Computed values

melt-quenched amorphous 52.8Al2O3-32.4B2O3-14.8SiO2 (mol%)
functional: r2SCAN+rVV10
remark: a learned potential made the glass; this method failed its lab check; its conductivities tend to be low
κAF at 600 K: 1.27 W m-1 K-1

amorphous C91H9 at 3.464 g/cm³
functional: r2SCAN+rVV10
remark: a learned potential made the glass; the glass is under strong stress; this method failed its lab check; its conductivities tend to be low
κAF at 600 K: 4.29 W m-1 K-1

melt-quenched amorphous Ge32As13Se55
functional: r2SCAN+rVV10
remark: a learned potential made the glass; this method failed its lab check; its conductivities tend to be low
κAF at 600 K: 0.164 W m-1 K-1

amorphous Ge19Te73Se8
functional: r2SCAN+rVV10
remark: a learned potential made the glass; this method failed its lab check; its conductivities tend to be low
κAF at 100 K: 0.115 W m-1 K-1
κAF at 150 K: 0.118 W m-1 K-1
κAF at 200 K: 0.120 W m-1 K-1
κAF at 250 K: 0.120 W m-1 K-1
κAF at 400 K: 0.121 W m-1 K-1
κAF at 500 K: 0.121 W m-1 K-1

amorphous Ti47Zn34Nb19 oxide
functional: r2SCAN+rVV10
remark: a learned potential made the glass; this method failed its lab check; its conductivities tend to be low
κAF at 600 K: 1.18 W m-1 K-1

melt-quenched amorphous 77.3SnO2·22.7In2O3
functional: r2SCAN+rVV10
remark: a learned potential made the glass; this method failed its lab check; its conductivities tend to be low
κAF at 100 K: 0.442 W m-1 K-1
κAF at 150 K: 0.588 W m-1 K-1
κAF at 200 K: 0.691 W m-1 K-1
κAF at 250 K: 0.763 W m-1 K-1
κAF at 400 K: 0.875 W m-1 K-1
κAF at 500 K: 0.909 W m-1 K-1

amorphous Ti61Nb39 oxide
functional: r2SCAN+rVV10
remark: a learned potential made the glass; this method failed its lab check; its conductivities tend to be low
κAF at 600 K: 1.18 W m-1 K-1

melt-quenched amorphous 72.4ZnO·14.9In2O3·12.6SnO2
functional: r2SCAN+rVV10
remark: a learned potential made the glass; this method failed its lab check; its conductivities tend to be low
κAF at 600 K: 0.902 W m-1 K-1

melt-quenched amorphous 68HfO2-32SiO2 (mol%)
functional: r2SCAN+rVV10
remark: a learned potential made the glass; this method failed its lab check; its conductivities tend to be low
κAF at 100 K: 0.350 W m-1 K-1
κAF at 150 K: 0.474 W m-1 K-1
κAF at 200 K: 0.567 W m-1 K-1
κAF at 250 K: 0.636 W m-1 K-1
κAF at 400 K: 0.754 W m-1 K-1
κAF at 500 K: 0.793 W m-1 K-1

amorphous Ge17Te64Se19
functional: r2SCAN+rVV10
remark: a learned potential made the glass; this method failed its lab check; its conductivities tend to be low
κAF at 600 K: 0.124 W m-1 K-1

melt-quenched amorphous 43.8ZrO2-26HfO2-26TiO2-4.2Ta2O5 (mol%)
functional: r2SCAN+rVV10
remark: a learned potential made the glass; this method failed its lab check; its conductivities tend to be low
κAF at 100 K: 0.415 W m-1 K-1
κAF at 150 K: 0.595 W m-1 K-1
κAF at 200 K: 0.730 W m-1 K-1
κAF at 250 K: 0.828 W m-1 K-1
κAF at 400 K: 0.987 W m-1 K-1
κAF at 500 K: 1.04 W m-1 K-1

melt-quenched amorphous Sb14Si10Te61Se15
functional: r2SCAN+rVV10
remark: a learned potential made the glass; this method failed its lab check; its conductivities tend to be low
κAF at 600 K: 0.133 W m-1 K-1